First-principles data

When Co1 Ni1 Pt2 Si4 in Pm (biaxial ε$_∥$ = +1.5%, (001) plane) is calculated with PBE, the density of states within about 0.2 eV of the Fermi energy is 0.308 states/eV per atom, the elastic strain energy is 5.711 meV per atom and the average in-plane normal stress (+ tensile, − compressive) is 4.319 GPa.
When ordered CdS$_{0.5}$Se$_{0.5}$ in P3m1 ((0001) in-plane biaxial strain of +2.25%, no out-of-plane cell relaxation) is calculated with SevenNet-l3i5 (machine-learned potential), the lowest optical phonon frequency at Γ (imaginary shown as negative) is 41.43 cm^-1.
We ran PET-OMat-S (machine-learned potential) on Ni4 Pd1 Pt3 Si8 in Pm (pressurized to 10 GPa) and found that its average volume per atom is 13 A^3/atom.
When Co1 Fe1 Ir2 Ti4 in R$\bar{3}$m is calculated with RPBE, the net magnetization is 0.3 μ_B/atom.
When B5 Ga1 N6 in P$\bar{6}$2m is calculated with SCAN, the direction-averaged hole mass m$_h$ (harmonic mean) is 0.934 m₀.
When As1 B1 Bi1 In1 in R3m is calculated with PET-MAD-S 1.6 (machine-learned potential), the average volume per atom is 25 A^3/atom.
We ran PBE+U on F3 Fe1 Li2 O1 in P4$_1$ and found that its a-axis length is 5.938 Å and its length of lattice vector c is 8.539 Å.
We ran HSE06 on Al1 B1 Ga2 N4 in Cm (pressurized to 3 GPa) and found that its theoretical min. direct gap is 3.060 eV.